Computed values

LAK on r2SCAN geometries run on amorphous Ga2O3, Ga atom (neighbours O at 1.78, 1.89 and 1.92 Å; nearest metal Ga at 2.97 Å; 1.65 Å from the defect) with the most spin in its sphere at an O vacancy (charge +1; the missing O was bonded to 4 Ga; nearest metals Ga at 1.7 Å, Ga at 2.1 Å, Ga at 2.2 Å, Ga at 2.3 Å and Ga at 3.3 Å) (remark: not checked against measurements; a learned potential made the glass; the isotropic part lacks core polarization; this form is never the stable one in HSE06) finished: A_iso(⁶⁹Ga) = 2861 MHz, smallest-magnitude principal value of the ⁶⁹Ga hyperfine tensor = 2779 MHz, ⁶⁹Ga hyperfine coupling A_yy (intermediate-magnitude principal value) = 2780 MHz, ⁶⁹Ga hyperfine tensor eigenvalue of greatest magnitude = 3024 MHz
LAK on r2SCAN geometries run on amorphous In-Ga-O with In:Ga = 1:2, Ga atom (neighbours O at 1.82, 1.82 and 1.88 Å; nearest metal In at 3.01 Å; 1.71 Å from the defect) with the most spin in its sphere at an O vacancy (charge +1; the missing O was bonded to 2 In and 2 Ga; nearest metals Ga at 1.7 Å, In at 2.0 Å, In at 2.4 Å, Ga at 2.5 Å and Ga at 3.4 Å) (remark: not checked against measurements; a learned potential made the glass; the isotropic part lacks core polarization; this form is never the stable one in HSE06) finished: A_iso(⁶⁹Ga) = 1113 MHz, smallest-magnitude principal value of the ⁶⁹Ga hyperfine tensor = 1045 MHz, ⁶⁹Ga hyperfine coupling A_yy (intermediate-magnitude principal value) = 1046 MHz, ⁶⁹Ga hyperfine tensor eigenvalue of greatest magnitude = 1247 MHz
r²SCAN run on amorphous In-Ga-O with In:Ga = 1:5, Ga atom (neighbours O at 1.85, 1.90, 1.99, 2.04 and 2.29 Å; H at 1.84 Å; nearest metal Ga at 2.77 Å; 1.84 Å from the defect) with the most spin in its sphere at an O vacancy holding two H (charge +1; as H2; the missing O was bonded to 3 Ga; nearest metals Ga at 2.2 Å, Ga at 2.2 Å, Ga at 2.5 Å, In at 3.5 Å and Ga at 3.7 Å) (remark: not checked against measurements; a learned potential made the glass; it may ionize in a larger cell; this method's Ga and In couplings were 30 to 70% too small in two measured radicals; the isotropic part lacks core polarization; this form is never the stable one in HSE06) finished: A_iso(⁶⁹Ga) = 1270 MHz, smallest-magnitude principal value of the ⁶⁹Ga hyperfine tensor = 1226 MHz, ⁶⁹Ga hyperfine coupling A_yy (intermediate-magnitude principal value) = 1233 MHz, ⁶⁹Ga hyperfine tensor eigenvalue of greatest magnitude = 1350 MHz
LAK on r2SCAN geometries run on amorphous Ga-Zn-O with Ga:Zn = 2:1, Ga atom (neighbours O at 1.81, 1.85, 1.88 and 1.88 Å; nearest metal Ga at 3.01 Å; 4.17 Å from the defect) at an O vacancy (charge +1; the missing O was bonded to 2 Ga and 1 Zn; nearest metals Ga at 1.5 Å, Zn at 2.3 Å, Ga at 2.4 Å, Ga at 3.0 Å and Ga at 3.1 Å) (remark: not checked against measurements; a learned potential made the glass; the isotropic part lacks core polarization; this form is never the stable one in HSE06) finished: A_iso(⁶⁹Ga) = 45.9 MHz, smallest-magnitude principal value of the ⁶⁹Ga hyperfine tensor = 42.6 MHz, ⁶⁹Ga hyperfine coupling A_yy (intermediate-magnitude principal value) = 43.2 MHz, ⁶⁹Ga hyperfine tensor eigenvalue of greatest magnitude = 51.7 MHz